HSE06 gives Pb4SnS4Se (0 1 0) (space group Imm2, no. 44) (11.8 Å slab) a calculated electronic band gap of 1.69 eV.

HSE06 predicts that CoTeI (space group Pmmn, no. 59) has a calculated electronic band gap of 0.00 eV.